Calculated properties

crystal & symmetry & system & method & r2SCAN molecular adsorption energy of CH4 [eV] \\
\hline
Y3Pd2 & R-3 & (10-11) surface & r2SCAN & -0.20 \\
GdCuZn2 & Cmcm & (010) surface & r2SCAN & -0.20 \\
CuAl2Cr3S8 & R3m & (11-20) surface & r2SCAN & -0.14 \\
chalcopyrite lithium indium selenide & I-42d & (110) surface & r2SCAN & -0.13 \\
Sc6Os7Al16 & Fm-3m & (100) surface & r2SCAN & -0.21 \\
Cu2ZnSiSe3S & Cm & (010) surface & r2SCAN & -0.11 \\
Pt3Ge2 & Cmcm & (100) surface & r2SCAN & -0.07 \\
LaAs5 & P21/m & (100) surface & r2SCAN & -0.20 \\
Y5Ge4 & Cmce & (100) surface & r2SCAN & -0.21 \\
TcCo2Ga4 & R-3m & (01-15) surface & r2SCAN & -0.09 \\
Sm3Au3Bi4 & I-43d & (110) surface & r2SCAN & -0.29 \\
Ag2ZnSiSe3S & Cm & (010) surface & r2SCAN & -0.12 \\
K6PtSb2 & R-3m & (0001) surface & r2SCAN & -0.08 \\
CuAl2-type Ta2Ni & - & (211) surface & r2SCAN & -0.27 \\
PrNiGe3 & Cmmm & (131) surface & r2SCAN & -0.21 \\
tetragonal cadmium diphosphide & - & (001) surface & r2SCAN & -0.12 \\
La3PdCu3 & Cmcm & (010) surface & r2SCAN & -0.13 \\
BaCu2GeS4 & P3121 & (10-14) surface & r2SCAN & -0.20 \\
La4Zn2O & Fd-3m & (100) surface & r2SCAN & -0.21 \\
HoFeAl & Amm2 & (011) surface & r2SCAN & -0.18 \\
D022 TaNi3 & I4/mmm & (112) surface & r2SCAN & -0.16 \\
SrNiGe2 & Cmcm & (110) surface & r2SCAN & -0.17 \\
ordered InSe0.75S0.25 & P63mc & (11-20) surface & r2SCAN & -0.16 \\
ordered CdTe0.5Se0.5 & P-4m2 & (112) surface & r2SCAN & -0.11 \\